DFT results

HSE06+rVV10 on r²SCAN+rVV10 geometries run on lone Hf atom on a substrate-free pristine 1H-WS2 single layer (remark: the same calculation in r2SCAN+rVV10 missed its lab check) finished: energy relative to the free atom (at the transition state for passing through) = 1.10 eV
r²SCAN+rVV10 run on α-cristobalite SiO2(101) with 4.9 Si-CH3 per nm², etch step (*O)3Si(CH3) + HF(g) → (*O)3SiF + CH4(g) (HF replacing CH3), 1.63 nm^2 surface supercell finished: Si-F distance at the transition state (a bond that the reaction forms) = 1.95 Å, C-H distance at the transition state (a bond that the reaction forms) = 1.30 Å, F-H distance at the transition state (a bond that the reaction breaks) = 1.22 Å, Si-C distance at the transition state (a bond that the reaction breaks) = 2.10 Å, lower bound on the transition state's imaginary frequency = 779 cm-1
PBE0-D3(BJ)//ωB97X-D3(BJ) run on In(allyl)(g) + e⁻ → In(g) + allyl⁻(g) (remark: not checked against measurements; a structure keeps a stray imaginary mode) finished: thermochemical threshold energy at 0 K = 1.45 eV
r²SCAN+rVV10 on rescaled rev-vdW-DF2 geometries run on substitutional Mg at a site 3.6 Å below the Cu(100) surface (remark: the same calculation in rev-vdW-DF2 missed its lab check on pure metals) finished: substitution energy (Mg taken from solid Mg, Cu returned to solid Cu) = 0.05 eV, segregation energy (from the like site 5.4 Å deep, negative if this site is favored) = -0.01 eV
r2SCAN meta-GGA run on NiSi (Pnma), structure type MnP, b < a < c, biaxial tension with ε_xx = ε_yy and σ_zz = 0, z ⊥ (010) finished: distance between the Ni-Ni neighbours that the load stretches most (at 3.5% biaxial strain) = 2.733 Å, distance between the Ni-Ni neighbours that the load stretches most (at 4% biaxial strain) = 2.746 Å, distance between the Ni-Ni neighbours that the load stretches most (at 6% biaxial strain) = 2.798 Å, distance between the Ni-Ni neighbours that the load stretches most (at 8% biaxial strain) = 2.849 Å, distance between the Ni-Ni neighbours that the load stretches most (at 10% biaxial strain) = 2.901 Å, distance between the Ni-Ni neighbours that the load stretches most (at 12% biaxial strain) = 2.953 Å
RPBE ΔSCF on r²SCAN+rVV10 geometries run on bare W(110), O atom (in ClMoO2; bonded to Mo, and to W of the surface; one of 2 alike) of reacted MoO2Cl2 (split into ClMoO2 (on W) and Cl (on W)), coverage 0.88 per nm² (remark: its lab check passed, but had no case like this; other products may be lower) finished: core-level O 1s binding energy (from the Fermi level, calibrated to one measured line) = 530.04 eV
r²SCAN+rVV10 run on amorphous Si2N2O, reaction Si-O + NH3 → Si-NH2 + H-O of one molecule with one Si-O bond, lowest found in a search over such bonds (remark: this method missed its lab check on reaction energies; a learned potential made the glass; the attacked bond doesn't fully break) finished: reaction energy (from the free gas and the empty glass, negative if favourable) = -0.35 eV
CCSD(T)//ωB97X-D3(BJ) run on gas-phase dissociative ionization e⁻ + InMe2(OSiH3) → InMe2⁺ + SiH3O + 2 e⁻ (remark: not checked against measurements) finished: thermochemical threshold energy at 0 K = 10.27 eV
r²SCAN+rVV10 run on Mo(110), with half a layer of O in threefold hollows (2×1), band of the antisymmetric Mo-O stretch of O bonded to three Mo (the higher in wavenumber of 2 such; 8 modes per cell), supercell cross-section 1.1 nm² (remark: such values missed their lab check in r2SCAN+rVV10) finished: harmonic wavenumber of the band's lowest mode = 447 cm-1, harmonic wavenumber of the band's highest mode = 483 cm-1
r²SCAN+rVV10 run on single Re atom on freestanding graphene with a divacancy whose 4 edge carbons each bind a single H (remark: not checked against measurements; a trap on the path costs more to leave; the highest hop lies on one face, not in the crossing; assumes that the spin changes freely; leaving the opening costs more) finished: barrier to pass through the sheet from where it lands = 0.36 eV
transition-state theory on optB88-vdW//r²SCAN+rVV10 (no better than guessing on published processes) run on bare Co(0001) versus methylated amorphous SiO2 (a model of SiOCH), with 2.8 Si-CH3 and 1.4 OH per nm², initial uptake of bis(ethylcyclopentadienyl)ruthenium after the inhibitor acetylacetone (enol) (100 Pa; a full layer wherever it stays), p_precursor = 10 Pa (remark: r2SCAN+rVV10 missed its lab check on sticking probabilities; first steps on ideal surfaces, not a film's selectivity; one patch of a glass that a learned potential made; the slab may have a lower form; this approach missed its lab check on selectivity; uptake on Co(0001) may be too high; uptake on SiOCH may be too high) finished: log10 of the uptake rate on Co(0001) over that on SiOCH (250 °C) = -7.8, log10 of the uptake rate on Co(0001) over that on SiOCH (350 °C) = -7.3
PBE0-D3(BJ)//ωB97X-D3(BJ) run on the gas-phase ion-pair formation e⁻ + HfI(NMe2) → Hf(NMe2)⁺ + I⁻ + e⁻ (remark: not checked against measurements) finished: thermochemical threshold energy at 0 K = 6.65 eV